Computed values

We ran r²SCAN on Tc<sub>7</sub>C (space group R-3) and found that its bulk modulus B<sub>0</sub> is 320 GPa.

When Fe3Al4Si (space group P4/mmm) is calculated with PBEsol, the bulk modulus B<sub>0</sub> is 174 GPa.

We ran r²SCAN on Cu<sub>2</sub>Mg<sub>2</sub>Ca<sub>3</sub>As<sub>4</sub> (space group P-3m1) and found that its bulk modulus B<sub>0</sub> is 63 GPa.

We ran r2SCAN+D4 on Hf<sub>2</sub>ScC<sub>2</sub> (space group P-3m1) and found that its bulk modulus B<sub>0</sub> is 142 GPa.

When PtFeO<sub>2</sub> (space group R-3m) is calculated with r2SCAN+U, the bulk modulus B<sub>0</sub> is 200 GPa.

We ran r²SCAN on In2Ga4O9 (space group P63/mcm) and found that its bulk modulus B<sub>0</sub> is 204 GPa.

When LiMn10As4Te4 (space group P-42m) is calculated with r²SCAN, the bulk modulus B<sub>0</sub> is 20 GPa.

We ran r²SCAN on InKSb<sub>3</sub>P (space group P2<sub>1</sub>/m) and found that its bulk modulus B<sub>0</sub> is 25 GPa.

When AlNa<sub>3</sub>As<sub>2</sub> (space group Ibam) is calculated with r²SCAN, the bulk modulus B<sub>0</sub> is 25 GPa.

We ran PBEsol on AlGa<sub>2</sub>ZnLaP<sub>4</sub>O (space group P3m1) and found that its bulk modulus B<sub>0</sub> is 88 GPa.

We ran r2SCAN+rVV10 on ZnBeTe2 (space group R3m) and found that its bulk modulus B<sub>0</sub> is 56 GPa.

When GaInAg (space group Fmmm) is calculated with r²SCAN, the bulk modulus B<sub>0</sub> is 65 GPa.